crystal, space group, functional, result
TaS3, C2/m, r²SCAN+rVV10, per-atom electron population of the occupied Ta(5d) states 3.7; per-atom electron population of the occupied S(3p) states 4.3; band center ε_3p − EF of occupied S states -4.38 eV
C6H4BaN2O5, P-1, r²SCAN+rVV10, per-atom electron population of the occupied Ba(5p) states 6.0; mean energy of the filled barium 5p states measured from the valence band edge -10.13 eV; per-atom electron population of the occupied C(2p) states 2.7; mean energy of the filled carbon 2p states measured from the valence band edge -4.52 eV; per-atom electron population of the occupied O(2p) states 4.6; mean energy of the filled oxygen 2p states measured from the valence band edge -2.84 eV
intermetallic IrPd2Zn4, I4/mmm, r2SCAN, per-atom electron population of the occupied Ir(5d) states 8.6; band center ε_5d − EF of occupied Ir states -2.58 eV; per-atom electron population of the occupied Pd(4d) states 9.6; band center ε_4d − EF of occupied Pd states -3.36 eV; per-atom electron population of the occupied Zn(3d) states 10; band center ε_3d − EF of occupied Zn states -7.30 eV
intermetallic Sc4Ga2Al5, P2/m, r2SCAN, per-atom electron population of the occupied Sc(3d) states 1.9; band center ε_3d − EF of occupied Sc states -1.65 eV; per-atom electron population of the occupied Ga(4s) states 1.1; band center ε_4s − EF of occupied Ga states -6.88 eV; per-atom electron population of the occupied Ga(4p) states 2.4; band center ε_4p − EF of occupied Ga states -3.13 eV
SrBi2As2 (strontium bismuth arsenide), R-3m, r²SCAN+rVV10, per-atom electron population of the occupied As(4p) states 4.0; band center ε_4p − EF of occupied As states -3.04 eV
V2O4F, Cc, r²SCAN+U, per-atom electron population of the occupied V(3d) states 2.9; mean energy of the filled vanadium 3d states measured from the valence band edge -4.14 eV; per-atom electron population of the occupied O(2p) states 4.7; mean energy of the filled oxygen 2p states measured from the valence band edge -3.57 eV; per-atom electron population of the occupied F(2p) states 5.5; mean energy of the filled fluorine 2p states measured from the valence band edge -5.76 eV
intermetallic Mg4Cu3Ag, P4/mmm, r2SCAN, per-atom electron population of the occupied Cu(3d) states 9.9; band center ε_3d − EF of occupied Cu states -3.12 eV; per-atom electron population of the occupied Ag(4d) states 9.9; band center ε_4d − EF of occupied Ag states -5.62 eV
Y6SnGe2Te3, C2/m, r²SCAN+rVV10, per-atom electron population of the occupied Y(4d) states 2.0; band center ε_4d − EF of occupied Y states -2.39 eV; per-atom electron population of the occupied Sn(5s) states 1.4; band center ε_5s − EF of occupied Sn states -7.00 eV; per-atom electron population of the occupied Sn(5p) states 3.2; band center ε_5p − EF of occupied Sn states -1.31 eV